r2SCAN+rVV10 gives interstitial molybdenum embedded within a suspended 2H-phase MoS<sub>2</sub> monolayer subjected to 2% equibiaxial tension (remark: not checked against measurements) a binding energy of the free neutral atom to the sheet (positive if bound) of 2.45 eV. r2SCAN+rVV10 predicts that an adatom of F on free-standing monolayer 2H-WSe2 (remark: not checked against measurements) has a binding energy of the free neutral atom to the sheet (positive if bound) of 1.53 eV. HSE06 hybrid DFT predicts that K adatom on a freestanding 2H-MoSe<sub>2</sub> monolayer (remark: depends on the cell's size; not checked against measurements) has a binding energy of the free neutral atom to the sheet (positive if bound) of 1.28 eV. rev-vdW-DF2 predicts that an adatom of Al on free-standing monolayer 2H-WS2 (remark: depends on the cell's size; not checked against measurements) has a binding energy of the free neutral atom to the sheet (positive if bound) of 1.22 eV.